Task: estimate the r2SCAN+D3(BJ)-ATM result for a (11-20)-oriented In4N3As surface in P3m1 (7.3 Å thick layer).
Answer: valence band maximum below the vacuum level 5.0 eV

Task: estimate the GGA-PBEsol result for an Er substitutional on Ir in trigonal IrSn in P3̄m1 (on 1 of 18 sublattice sites).
Answer: length of lattice vector a 3.984 Å, c lattice constant 5.680 Å, mean dopant-site bond length (CN = 8) 2.932 Å and volume change per atom 1.674 %

Q: What does MS-B86bl give for a lead dopant on a magnesium site (Pb_{Mg}) in MgRh2Bi4 in R-3m (sublattice concentration 1/4)?
A: The mean density of states in a window of roughly ±0.4 eV centred on EF is 0.495 states/eV per atom.

Q: What does v2-sregTM give for a (100)-oriented ordered In0.6Ga0.4P surface in I-4m2 (8.0 Å thick layer)?
A: The electron affinity χ is 4.0 eV.

Q: What does GGA-PBEsol give for a neutral vacant ruthenium site (Va_{Ru}) in K2NbRuO6 in Fm-3m (40-atom simulation cell) (remark: doubtful)?
A: The mean density of states in a window of roughly ±0.4 eV centred on EF is 0.488 states/eV per atom.

Q: What does EAM (force field) give for Ag3Cu2Al3 in R3m (remark: without LO-TO splitting)?
A: The highest phonon wavenumber at q = 0 (without LO–TO splitting) is 294 cm⁻¹.

Task: estimate the GGA-PBEsol result for neutral copper in an interstitial position (Cu_{i}) in In2PbBr6 in R3 (36-atom simulation cell).
Answer: calculated widest DOS gap near the Fermi level EF 1.125 eV and calculated occupied-unoccupied gap 0.070 eV

Task: estimate the r²SCAN result for neutral carbon in an interstitial position (C_{i}) in CuIn4 in C2/m (30-atom simulation cell).
Answer: maximum atomic displacement in the host lattice 0.862 Å

Q: What does r2SCAN+SOC give for a neutral vacant indium site (Va_{In}) (next to 8 Hf and 4 In) in Hf5In3 in Cmmm (32-atom simulation cell)?
A: The mean density of states in a window of roughly ±0.4 eV centred on EF is 0.778 states/eV per atom.

Task: estimate the r2SCAN+rVV10 result for Fe2Co in P-3m1.
Answer: net magnetization 2.4 μ_B/atom

Task: estimate the HISS result for a zirconium dopant on a molybdenum site (Zr_{Mo}) in alpha-MoB2 in P6/mmm (sublattice concentration 1/18).
Answer: mean density of states in a window of roughly ±0.4 eV centred on EF 0.370 states/eV per atom

Q: What does SCAN+rVV10 give for a (11-20)-oriented SrRhO6At surface in P312 (5.4 Å thick layer)?
A: The surface energy γ is 0.8 J m-2.

Q: What does HSE give for Hg substituting for Cd in Cu2CdGeSSe3 in P1 (1 in 5)?
A: The calculated widest DOS gap near the Fermi level EF is 0.985 eV and the calculated occupied-unoccupied gap is 0.985 eV.

Task: estimate the PET-OMAD-S (machine-learned potential) result for ordered Hf0.5Ti0.5Ag in P4mm.
Answer: frequency of the lowest Γ-point optical mode (negative values denote imaginary frequencies) 120.1 cm⁻¹

Task: estimate the PET-OMat-S (machine-learned potential) result for CoPdNi in C2/m.
Answer: ΔEf 0.0 eV/atom

Task: estimate the r²SCAN result for the (100) surface of SrIrSi in P4/nmm (6.1 Å film).
Answer: mean density of states in a window of roughly ±0.2 eV centred on EF 0.431 states/eV per atom